Calculated properties

DFT (PBEsol) gives FeYB(1 0 0) surface (P4/nmm, No. 129) (12.3 Å thin film) a density of states within about 0.2 eV of the Fermi level of 0.973 states/eV per atom, a spin polarisation near the Fermi level of -15.21 % and a largest spin moment on one atom of 0.738 μB.

r2SCAN+rVV10 predicts that the Ni_Ga defect in α-Ga₂O₃ (1 out of 28) has a net spin moment of the cell of 3 μB and a largest spin moment on one atom of 2.028 μB.

r2SCAN meta-GGA predicts that the Bi_Hf defect in HfBaS₃ (Cmmm, No. 65) (1 out of 6) has a net spin moment of the cell of 1 μB and a largest spin moment on one atom of 0.156 μB.

HSE06 hybrid DFT gives Fe₂Sc₃Mg(1 1 0) surface (P4/mmm, No. 123) (6.6 Å thin film) a theoretical band gap of 0.0 eV.